DFT results

formula & space group & functional & remark & formation energy [eV per atom] \\
\hline
trigonal TiTa$_2$Hf$_2$Se$_{10}$ & P3m1, trigonal & RPBE & doubtful: it includes the strain energy of another functional's geometry & -0.96 \\
Sr2TiSnO6 & P4/mmm & LAK & doubtful: it includes the strain energy of another functional's geometry & -3.02 \\